* C₁₂H₂₃N₂P (space group Cmc2₁): r2SCAN+rVV10 energy of formation -0.12 eV per atom
* NiRuAl₂ (space group P4/mmm): DFT-r2SCAN energy of formation -0.78 eV per atom
* NaLi₂AsF₆ (space group R3): DFT-r2SCAN energy of formation -2.71 eV per atom
* Mo2GaB (space group P63/mmc): DFT-r2SCAN energy of formation -0.26 eV per atom
* Mg₇Sn₂Bi₂ (space group Cmmm): DFT-r2SCAN energy of formation -0.23 eV per atom
* MgMo₂O₂(PO₄)₂ (space group P-1): r2SCAN+U energy of formation -2.42 eV per atom
* Na₂TiSe₃ (space group C2/m): DFT-r2SCAN energy of formation -1.35 eV per atom
* Cs₂EuCl₅ (space group Pnma): r2SCAN+rVV10 energy of formation -2.40 eV per atom
* ZrGa (space group Cmcm): DFT-r2SCAN energy of formation -0.72 eV per atom
* Cu₂NiGeTe₄ (space group I-42m): r2SCAN+rVV10 energy of formation -0.09 eV per atom
* HfTe (space group I4₁md): DFT-r2SCAN energy of formation -0.74 eV per atom
* Ta₃Mo₂ (space group I4/mmm): DFT-r2SCAN energy of formation -0.17 eV per atom